Relaxed structures from a DFT study of SiBrI2 adsorbed on Si-terminated Mo5Si3(110)

They can include metastable forms and reference structures, such as a clean host or a free molecule. Learned potentials proposed many of the starting structures, and made any amorphous part.

A slab (BrI2Mo30Si25), relaxed in rev-vdW-DF2 with the first 21 atoms held:
58
Lattice="10.0396 0 0 -0.743 10.012 0 0 0 22.5" pbc="T T F"
Si 9.141 0.834 6
Si 7.344 2.503 6
Si 5.547 4.172 6
Si 3.75 5.84 6
Si 1.953 7.509 6
Si 0.156 9.178 6
Mo 6.842 0.161 7.01
Mo 1.4 1.508 7.01
Mo 3.248 3.498 7.01
Mo 7.846 4.845 7.01
Mo -0.346 6.835 7.01
Mo 4.251 8.183 7.01
Si 4.121 0.834 7.129
Si 0.527 4.172 7.129
Si 6.973 7.509 7.129
Mo 8.93 2.409 8.058
Mo 5.758 2.597 8.058
Mo 5.335 5.746 8.058
Mo 2.164 5.935 8.058
Mo 1.741 9.083 8.058
Mo 8.61 9.272 8.058
Mo 5.008 0.01 9.39
Si 0.781 0.838 9.386
Si 7.475 0.842 9.378
Mo 3.232 1.659 9.428
Si 3.866 4.173 9.38
Si 7.223 4.178 9.386
Mo 7.862 6.684 9.429
Si 0.282 7.501 9.38
Si 3.616 7.499 9.376
Mo 6.084 8.332 9.389
Mo 1.414 3.346 9.47
Mo -0.363 4.994 9.469
Mo 5.745 2.604 10.724
Mo 5.342 5.745 10.732
Mo 1.739 9.09 10.732
Mo 8.617 9.259 10.724
Mo 8.957 2.438 10.766
Mo 2.132 5.9 10.76
Mo 6.846 0.165 11.716
Si 4.207 0.754 11.736
Si 6.885 7.589 11.736
Mo 4.243 8.174 11.71
Mo 1.43 1.488 11.834
Mo 3.283 3.474 11.814
Mo 7.823 4.874 11.834
Mo -0.372 6.869 11.814
Si 0.515 4.159 11.889
Si 9.126 0.816 12.759
Si 7.326 2.486 12.759
Si 5.549 4.176 12.786
Si 3.744 5.854 12.788
Si 1.967 7.505 12.788
Si 0.159 9.18 12.786
I 2.656 2.239 14.262
I 8.482 6.152 14.262
Si 0.712 4.37 14.398
Br 9.297 2.805 15.439

A slab (BrI2Mo30Si25), relaxed in rev-vdW-DF2 with the first 21 atoms held:
58
Lattice="10.0396 0 0 -0.743 10.012 0 0 0 22.5" pbc="T T F"
Si 9.141 0.834 6
Si 7.344 2.503 6
Si 5.547 4.172 6
Si 3.75 5.84 6
Si 1.953 7.509 6
Si 0.156 9.178 6
Mo 6.842 0.161 7.01
Mo 1.4 1.508 7.01
Mo 3.248 3.498 7.01
Mo 7.846 4.845 7.01
Mo -0.346 6.835 7.01
Mo 4.251 8.183 7.01
Si 4.121 0.834 7.129
Si 0.527 4.172 7.129
Si 6.973 7.509 7.129
Mo 8.93 2.409 8.058
Mo 5.758 2.597 8.058
Mo 5.335 5.746 8.058
Mo 2.164 5.935 8.058
Mo 1.741 9.083 8.058
Mo 8.61 9.272 8.058
Mo 5.009 0.012 9.393
Si 0.77 0.842 9.378
Si 7.476 0.844 9.378
Mo 3.231 1.661 9.426
Si 3.871 4.168 9.383
Si 7.227 4.169 9.382
Mo 7.861 6.684 9.428
Si 0.275 7.506 9.387
Si 3.619 7.502 9.381
Mo 6.087 8.334 9.393
Mo 1.417 3.349 9.465
Mo -0.361 5 9.464
Mo 5.746 2.6 10.734
Mo 5.352 5.735 10.725
Mo 1.729 9.102 10.725
Mo 8.614 9.264 10.737
Mo 8.961 2.442 10.753
Mo 2.138 5.907 10.772
Mo 6.852 0.167 11.715
Si 4.21 0.75 11.739
Si 6.89 7.584 11.74
Mo 4.245 8.171 11.727
Mo 1.438 1.48 11.808
Mo 3.27 3.459 11.823
Mo 7.807 4.872 11.817
Mo -0.379 6.865 11.836
Si 0.531 4.2 11.875
Si 9.133 0.847 12.786
Si 7.35 2.487 12.784
Si 5.541 4.162 12.796
Si 3.766 5.847 12.762
Si 1.966 7.533 12.762
Si 0.155 9.185 12.797
Br 2.524 2.283 14.079
Si 0.323 3.852 14.341
I 8.485 6.066 14.269
I 1.988 5.572 15.515

A slab (BrI2Mo30Si25), relaxed in rev-vdW-DF2 with the first 21 atoms held:
58
Lattice="10.0396 0 0 -0.743 10.012 0 0 0 22.5" pbc="T T F"
Si 9.141 0.834 6
Si 7.344 2.503 6
Si 5.547 4.172 6
Si 3.75 5.84 6
Si 1.953 7.509 6
Si 0.156 9.178 6
Mo 6.842 0.161 7.01
Mo 1.4 1.508 7.01
Mo 3.248 3.498 7.01
Mo 7.846 4.845 7.01
Mo -0.346 6.835 7.01
Mo 4.251 8.183 7.01
Si 4.121 0.834 7.129
Si 0.527 4.172 7.129
Si 6.973 7.509 7.129
Mo 8.93 2.409 8.058
Mo 5.758 2.597 8.058
Mo 5.335 5.746 8.058
Mo 2.164 5.935 8.058
Mo 1.741 9.083 8.058
Mo 8.61 9.272 8.058
Si 0.774 0.834 9.374
Si 7.456 0.821 9.41
Mo 3.243 1.654 9.422
Mo 1.414 3.356 9.423
Si 3.883 4.165 9.379
Si 7.215 4.171 9.379
Mo -0.354 4.995 9.424
Mo 7.854 6.692 9.425
Si 0.273 7.515 9.38
Si 3.637 7.524 9.383
Mo 6.09 8.334 9.45
Mo 5.012 0.015 9.455
Mo 8.945 2.427 10.697
Mo 5.773 2.554 10.747
Mo 5.341 5.773 10.728
Mo 2.159 5.939 10.705
Mo 1.762 9.094 10.728
Mo 8.575 9.28 10.741
Mo 1.458 1.538 11.709
Mo 3.259 3.487 11.73
Mo 7.864 4.886 11.721
Mo -0.366 6.836 11.734
Si 4.129 0.83 11.823
Si 0.534 4.181 11.833
Si 6.967 7.509 11.821
Mo 6.896 0.184 11.937
Mo 4.205 8.156 11.872
Si 5.564 4.17 12.73
Si 3.732 5.787 12.748
Si 0.159 9.194 12.723
Si 9.248 0.923 12.752
Si 7.414 2.584 12.766
Si 1.891 7.471 12.767
Si 4.247 8.537 14.313
Br 6.212 9.827 14.681
I 2.58 9.993 15.534
I 4.581 6.599 15.915

A slab (BrI2Mo30Si25), relaxed in rev-vdW-DF2 with the first 21 atoms held:
58
Lattice="10.0396 0 0 -0.743 10.012 0 0 0 22.5" pbc="T T F"
Si 9.141 0.834 6
Si 7.344 2.503 6
Si 5.547 4.172 6
Si 3.75 5.84 6
Si 1.953 7.509 6
Si 0.156 9.178 6
Mo 6.842 0.161 7.01
Mo 1.4 1.508 7.01
Mo 3.248 3.498 7.01
Mo 7.846 4.845 7.01
Mo -0.346 6.835 7.01
Mo 4.251 8.183 7.01
Si 4.121 0.834 7.129
Si 0.527 4.172 7.129
Si 6.973 7.509 7.129
Mo 8.93 2.409 8.058
Mo 5.758 2.597 8.058
Mo 5.335 5.746 8.058
Mo 2.164 5.935 8.058
Mo 1.741 9.083 8.058
Mo 8.61 9.272 8.058
Mo 5 0.01 9.422
Si 0.771 0.836 9.379
Si 7.464 0.837 9.373
Mo 3.236 1.652 9.422
Mo 1.408 3.352 9.424
Si 3.876 4.174 9.379
Si 7.235 4.185 9.412
Mo -0.36 4.992 9.446
Si 0.265 7.497 9.389
Si 3.631 7.502 9.379
Mo 6.09 8.323 9.423
Mo 7.855 6.68 9.455
Mo 8.924 2.438 10.738
Mo 5.746 2.587 10.697
Mo 5.383 5.737 10.747
Mo 2.137 5.922 10.723
Mo 1.734 9.087 10.717
Mo 8.596 9.247 10.725
Mo 6.818 0.099 11.709
Mo 1.405 1.537 11.728
Mo 3.212 3.479 11.721
Mo 4.267 8.174 11.728
Si 4.115 0.827 11.826
Si 0.522 4.178 11.818
Si 6.98 7.495 11.828
Mo 7.832 4.78 11.947
Mo -0.322 6.896 11.887
Si 9.128 0.833 12.718
Si 7.268 2.385 12.749
Si 3.753 5.826 12.729
Si 2.01 7.514 12.746
Si 5.474 4.107 12.768
Si 0.18 9.258 12.769
Si 9.357 6.995 14.332
I 8.332 4.622 14.822
Br 7.759 8.27 15.361
I 1.26 7.159 15.964
